{"compound": "CsDyO2", "space_group": "P63/mmc", "method": "derived from HSE06 under pressure (with r2SCAN+rVV10's cells and pressures)", "remark": "4f levels left out", "magnitude of the band gap volume deformation potential (HSE06) [eV]": 1.11}